Computed values

## YGe/SiGe(110) stack
r2SCAN results
interface energy E_int: 0.744 J/m^2

## PtSi/CdSe(10-10) stack
r2SCAN results
interface energy E_int: 0.949 J/m^2

## NbC on InAs(110)
r2SCAN results
interface energy E_int: 1.01 J/m^2

## GdSi/CdSe(000-1) stack
r2SCAN results
interface energy E_int: -0.860 J/m^2

## ZrGe2/ZnS(001) stack
r2SCAN results
interface energy E_int: -0.174 J/m^2

## Os on SiGe(001)
r2SCAN results
interface energy E_int: 1.51 J/m^2

## TiGe2/SiGe(001) stack
r2SCAN results
interface energy E_int: 1.26 J/m^2

## LaGe on Si(110)
r2SCAN results
interface energy E_int: 0.406 J/m^2

## Mo on Si(111)
r2SCAN results
interface energy E_int: 0.890 J/m^2

## W/Cd2SeTe(110) stack
r2SCAN results
interface energy E_int: 2.01 J/m^2

## CaSi2/Ge(111) stack
r2SCAN results
interface energy E_int: -0.435 J/m^2

## Ti/BeTe(110) stack
r2SCAN results
interface energy E_int: 0.121 J/m^2

## Al/InGaAs2(001) stack
r2SCAN results
interface energy E_int: 0.596 J/m^2

## K/SiGe(110) stack
r2SCAN results
interface energy E_int: 0.314 J/m^2

## TiSi2 on InAlP2(110)
r2SCAN results
interface energy E_int: 1.06 J/m^2

## La on BP(001)
r2SCAN results
interface energy E_int: -1.56 J/m^2